Computed values

[r²SCAN] C16 copper dialuminide, Zn_Al (remark: not checked against measurements): relaxation volume = -0.9 Å³, slope of the formation energy with tensile biaxial strain in the (001) plane = -15 meV/%, slope of the formation energy with tensile strain under uniaxial stress along [100] = -5 meV/%
[r²SCAN] germanium (Ge), O_i–F_i pair, lowest-energy configuration for each charge state: relaxation volume (charge -1, Fermi level at the valence band top) = 16.8 Å³, relaxation volume (charge -1, Fermi level at the conduction band bottom) = 9.3 Å³, slope of the formation energy with tensile biaxial strain in the (001) plane (charge -1, Fermi level at the valence band top, minimum over orientations) = -105 meV/%, slope of the formation energy with tensile biaxial strain in the (001) plane (charge -1, Fermi level at the valence band top, maximum over orientations) = -94 meV/%, slope of the formation energy with tensile strain under uniaxial stress along [110] (charge -1, Fermi level at the valence band top, minimum over orientations) = -89 meV/%, slope of the formation energy with tensile strain under uniaxial stress along [110] (charge -1, Fermi level at the valence band top, maximum over orientations) = -4 meV/%
[r²SCAN] Ir in Fm-3m, Se on Ir's site: relaxation volume (216-site supercell) = 3.8 Å³, distance from the defect atom to the nearest Ir atom = 2.56 Å, displacement of the Se defect atom from the center of its site = 0.30 Å, Bader charge of the Se defect atom = 0.15 e
[r²SCAN] beta-gallium oxide, Li_Ga, lowest-energy configuration for each charge state (remark: not checked against measurements): relaxation volume (charge -2, Fermi level at the valence band top) = 3.3 Å³, relaxation volume (charge -2, Fermi level at the conduction band bottom) = -11.1 Å³, slope of the formation energy with tensile biaxial strain in the (001) plane (charge -2, Fermi level at the valence band top) = -51 meV/%, slope of the formation energy with tensile strain under uniaxial stress along [100] (charge -2, Fermi level at the valence band top) = -9 meV/%
[r²SCAN] lutetium monosilicide (LuSi) in Cmcm, orthorhombic, Lu_i: relaxation volume (192-site supercell) = 25.5 Å³, distance from the defect atom to the nearest Lu atom = 2.57 Å, Bader charge of the Lu defect atom = 0.56 e
[GGA-PBEsol] C54 TiSi2 in Fddd, Ga on Ti's site next to a vacancy of Ti, in the lowest form on its migration path (remark: not checked against measurements): relaxation volume = -0.5 Å³
[r²SCAN] alpha-alumina in R-3c, rhombohedral, F_O, lowest-energy configuration for each charge state (remark: not checked against measurements): relaxation volume (charge +1, Fermi level at the valence band top) = 1.7 Å³, relaxation volume (charge +1, Fermi level at the conduction band bottom) = 9.7 Å³, slope of the formation energy with tensile biaxial strain in the (001) plane (charge +1, Fermi level at the valence band top) = 43 meV/%, slope of the formation energy with tensile strain under uniaxial stress along [100] (charge +1, Fermi level at the valence band top, minimum over orientations) = -7 meV/%, slope of the formation energy with tensile strain under uniaxial stress along [100] (charge +1, Fermi level at the valence band top, maximum over orientations) = 26 meV/%
[r²SCAN] zinc-blende GaP in F-43m, interstitial Si, in the lowest form on its migration path (remark: a rival form or path lies close; not checked against measurements): relaxation volume (charge 0) = 24.5 Å³
[DD-r²SCAN] m-hafnium oxide, Si_Hf–C_O pair, lowest-energy configuration for each charge state (remark: not checked against measurements): relaxation volume (charge +2, Fermi level at the valence band top) = -3.1 Å³, relaxation volume (charge +2, Fermi level at the conduction band bottom) = -0.6 Å³, slope of the formation energy with tensile biaxial strain in the (001) plane (charge +2, Fermi level at the valence band top) = -52 meV/%, slope of the formation energy with tensile strain under uniaxial stress along [100] (charge +2, Fermi level at the valence band top) = -41 meV/%
[r²SCAN] cobalt disilicide (CoSi2) in Fm-3m, cubic, Mn_Si (remark: it's magnetic in only some functionals): relaxation volume (192-site supercell) = 2.2 Å³, distance from the defect atom to the nearest Co atom = 2.32 Å, Bader charge of the Mn defect atom = 0.67 e, local magnetic moment of the Mn defect atom along the cell's = 2.86 μB
[HSE06] diamond cubic Si in Fd-3m, interstitial Tc, in its lowest form at each charge: relaxation volume (charge +1, Fermi level at the valence band top) = 2.0 Å³, relaxation volume (charge +1, Fermi level at the conduction band bottom) = -0.8 Å³, slope of the formation energy with tensile biaxial strain in the (001) plane (charge +1, Fermi level at the valence band top) = -16 meV/%, slope of the formation energy with tensile strain under uniaxial stress along [110] (charge +1, Fermi level at the valence band top) = -7 meV/%
[r²SCAN] Si2N2O in Cmc21, interstitial Ru, in the lowest form on its migration path (remark: a rival form or path lies close; not checked against measurements): relaxation volume (charge +1, Fermi level at the valence band top) = -0.3 Å³, relaxation volume (charge +1, Fermi level at the conduction band bottom) = 10.3 Å³
[r²SCAN] bixbyite yttrium oxide, H_i–Si_Y pair, lowest-energy configuration for each charge state (remark: not checked against measurements): relaxation volume (charge +2, Fermi level at the valence band top) = -9.2 Å³, relaxation volume (charge +2, Fermi level at the conduction band bottom) = -0.5 Å³, slope of the formation energy with tensile biaxial strain in the (001) plane (charge +2, Fermi level at the valence band top, minimum over orientations) = 42 meV/%, slope of the formation energy with tensile biaxial strain in the (001) plane (charge +2, Fermi level at the valence band top, maximum over orientations) = 119 meV/%, slope of the formation energy with tensile strain under uniaxial stress along [110] (charge +2, Fermi level at the valence band top, minimum over orientations) = 1 meV/%, slope of the formation energy with tensile strain under uniaxial stress along [110] (charge +2, Fermi level at the valence band top, maximum over orientations) = 66 meV/%
[r²SCAN] Al2Y in Fd-3m, cubic, Al_i, most stable open-site configuration found, dumbbells excluded: relaxation volume (96-site supercell) = 26.4 Å³
[DD-r²SCAN] aluminum nitride (AlN), P_Al, lowest-energy configuration for each charge state (remark: not checked against measurements): relaxation volume (charge +2, Fermi level at the valence band top) = -4.3 Å³, relaxation volume (charge +2, Fermi level at the conduction band bottom) = 9.7 Å³, slope of the formation energy with tensile biaxial strain in the (001) plane (charge +2, Fermi level at the valence band top) = 303 meV/%, slope of the formation energy with tensile strain under uniaxial stress along [100] (charge +2, Fermi level at the valence band top) = 108 meV/%
[HSE06] IGZO (InGaZnO4) in P2/m, monoclinic, O_i–Hf_In pair, ordered cation arrangement, most stable geometry at each charge q (remark: not checked against measurements): relaxation volume (charge +1, Fermi level at the valence band top) = 10.4 Å³, relaxation volume (charge +1, Fermi level at the conduction band bottom) = 14.1 Å³, slope of the formation energy with tensile biaxial strain in the (001) plane (charge +1, Fermi level at the valence band top) = -4 meV/%, slope of the formation energy with tensile strain under uniaxial stress along [100] (charge +1, Fermi level at the valence band top) = -44 meV/%
[HSE06] tetragonal germanium dioxide, Va_Ge–Si_Ge pair, lowest-energy configuration for each charge state (remark: not checked against measurements): relaxation volume (charge -2, Fermi level at the valence band top) = 2.8 Å³, relaxation volume (charge -2, Fermi level at the conduction band bottom) = -14.1 Å³
[DD-r²SCAN] beta-silicon nitride, Bi_Si, lowest-energy configuration for each charge state (remark: not checked against measurements): relaxation volume (charge -2, Fermi level at the valence band top) = 11.6 Å³, relaxation volume (charge -2, Fermi level at the conduction band bottom) = 7.1 Å³
[r²SCAN] tungsten carbide (WC) in P-6m2, hexagonal, O_i, most favorable position, O surrounded by 3 W and 6 C atoms (remark: rough, from a coarse k-mesh): relaxation volume = 9.5 Å³
[r²SCAN] tantalum (Ta) in Im-3m, cubic, H_i diffusion, at the top of the highest barrier on the 3D diffusion pathway, 5 Ta neighboring H (remark: rough, from a coarse k-mesh): relaxation volume = 2.7 Å³
[GGA-PBEsol] 4H-silicon carbide in P6_3mc, hexagonal, Mo_i, ground-state configuration along the migration path (remark: a rival form or path lies close; not checked against measurements): relaxation volume (charge +1, Fermi level at the valence band top) = 14.3 Å³, relaxation volume (charge +1, Fermi level at the conduction band bottom) = 14.5 Å³
[GGA-PBEsol] L12 Al3Sc in Pm-3m, Co on Sc's site (remark: not checked against measurements): relaxation volume = -6.3 Å³, local moment on the solute = 0.0 μB, change in the total moment from the defect = 0.0 μB, slope of the formation energy with tensile biaxial strain in the (001) plane (minimum over orientations) = 29 meV/%, slope of the formation energy with tensile biaxial strain in the (001) plane (maximum over orientations) = 113 meV/%, slope of the formation energy with tensile strain under uniaxial stress along [100] (minimum over orientations) = -23 meV/%
[r²SCAN] Ni3Al in Pm-3m, interstitial O, most stable site, O next to 4 Ni and 2 Al (remark: run without spin, though r2SCAN would give the crystal moments; rough, from a coarse k-mesh): relaxation volume = 8.9 Å³
[DD-r²SCAN] cubic Sc2O3 in Ia-3, F on O's site next to interstitial H, in its lowest form at each charge (remark: not checked against measurements): relaxation volume (charge 0) = 4.1 Å³, slope of the formation energy with tensile biaxial strain in the (001) plane (charge 0, minimum over orientations) = -62 meV/%, slope of the formation energy with tensile biaxial strain in the (001) plane (charge 0, maximum over orientations) = -47 meV/%, slope of the formation energy with tensile strain under uniaxial stress along [110] (charge 0, minimum over orientations) = -37 meV/%, slope of the formation energy with tensile strain under uniaxial stress along [110] (charge 0, maximum over orientations) = -5 meV/%